r²SCAN on HSE06 geometries run on zinc-blende gallium phosphide, Te replacing P neighboring the H interstitial, charge +1, spin 1/2, about Cs symmetry, nucleus: Ga with 3 P at 2.32 to 2.36 Å, 1 H at 2.61 Å and 1 Te at 2.66 Å, 3.69 Å from the atom with the most spin (remark: this charge is never the stable one; the isotropic part lacks core polarization; in a test radical the isotropic part was over 25% off the all-electron value) finished: isotropic hyperfine parameter a(⁶⁹Ga) = 320 MHz, ⁶⁹Ga anisotropic hyperfine parameter b (A∥ = a + 2b) = 11.2 MHz
optB86b-vdW on r²SCAN geometries run on ZrSi2 (space group Cmcm), interstitial Li (remark: not checked against measurements) finished: dissolution energy of Li, referenced to bulk Li = 0.86 eV